Computed values

the KBr<sub>2</sub> (010) surface in C2/m (9.8 Å thin film) was studied in r2SCAN, where its surface energy equals 0.1 J/m2.